Computed values

* LuZnAsO (R-3m): PBEsol bulk modulus 103 GPa